compound; space group; case; theory; result; experimental value
Li₂TaPO₆; P4/m; -; SevenNet-l3i5 (machine-learned potential); frequency of the lowest Γ-point optical mode (negative values denote imaginary frequencies) -543.3 cm⁻¹; -
Sn3SeTe2; P-3m1; -2.25% biaxial strain in the (0001) plane, other dimensions held; PET-OMAD-S (machine-learned potential); frequency of the lowest Γ-point optical mode (negative values denote imaginary frequencies) 54.87 cm⁻¹; -
wurtzite CdS; -; +2% uniaxial strain along [11-20]; DFT-PBEsol; frequency of the lowest Γ-point optical mode (negative values denote imaginary frequencies) 42.86 cm⁻¹; -
BaSrTiSnO₆; Pmmm; -; DFT-r2SCAN; frequency of the lowest Γ-point optical mode (negative values denote imaginary frequencies) -222.5 cm⁻¹; -
ZrSnS₄; P4̄m2; -; PET-MAD-S 1.6 (machine-learned potential); frequency of the lowest Γ-point optical mode (negative values denote imaginary frequencies) 68.49 cm⁻¹; -
diamond (C); -; +3% biaxial strain in the (001) plane; DFT-PBEsol; "frequency of the lowest Γ-point optical mode (negative values denote imaginary frequencies) 1228 cm⁻¹; mean clamped-ion dielectric constant 5.966; directionally averaged long-wavelength refractive index 2.443; optical birefringence (extraordinary minus ordinary) -0.086"; "unstrained C (diamond, Fd-3m): electronic permittivity 5.66 (square of optical refractive index), refractive index 2.41 (average index); unstrained C (graphite, P63/mmc): size of the birefringence 0.5 (single crystal)"
YPtBi; F4̄3m; -3% biaxial strain in the (111) plane; PET-OMat-S (machine-learned potential); frequency of the lowest Γ-point optical mode (negative values denote imaginary frequencies) 106.4 cm⁻¹; -
TiPtSi; Pnma; -4.5% biaxial strain in the (001) plane; DFT-PBEsol; frequency of the lowest Γ-point optical mode (negative values denote imaginary frequencies) 90.23 cm⁻¹; -
HgTe; P3₂21; +2.25% biaxial strain in the (0001) plane; DFT-r2SCAN; frequency of the lowest Γ-point optical mode (negative values denote imaginary frequencies) 22.53 cm⁻¹; -
NaLiC2; Imm2; -; PBE+D4; frequency of the lowest Γ-point optical mode (negative values denote imaginary frequencies) 175.3 cm⁻¹; -
SnPbGe₂; P3m1; -; PET-OMAD-S (machine-learned potential); frequency of the lowest Γ-point optical mode (negative values denote imaginary frequencies) 22.76 cm⁻¹; -
CuPt-ordered Ga₀.₅Al₀.₅As; -; +0.75% uniaxial strain along [0001]; PET-OMat-S+D3(BJ) (machine-learned potential); frequency of the lowest Γ-point optical mode (negative values denote imaginary frequencies) 61.28 cm⁻¹; -
anti-K2NiF4-type Ca₄P₂O; -; -; r2SCAN+rVV10; frequency of the lowest Γ-point optical mode (negative values denote imaginary frequencies) 109.8 cm⁻¹; -
InCu₇O₄; C2/m; -; MACE-MPA-0 (machine-learned potential); frequency of the lowest Γ-point optical mode (negative values denote imaginary frequencies) 36.89 cm⁻¹; -
CaGaGeH; P3m1; -1% biaxial strain in the (0001) plane; DFT-r2SCAN; frequency of the lowest Γ-point optical mode (negative values denote imaginary frequencies) 147.0 cm⁻¹; -
ZrSSe; C2/m; -; PET-MAD-S 1.6+D3(BJ) (machine-learned potential); frequency of the lowest Γ-point optical mode (negative values denote imaginary frequencies) 60.39 cm⁻¹; -